First-principles data

- gaseous C2F5CH=CH2⁺, doublet, cation of: 3,3,4,4,4-pentafluoro-1-butene: ωB97X-D3(BJ) CH₂ group Hirshfeld spin population 0.47, CH group Hirshfeld spin population 0.41, Hirshfeld spin population on each C atom that bears no H 0.04, lowest spin population on an individual fluorine atom from Hirshfeld analysis 0.00, maximum Hirshfeld spin population on a single F atom 0.02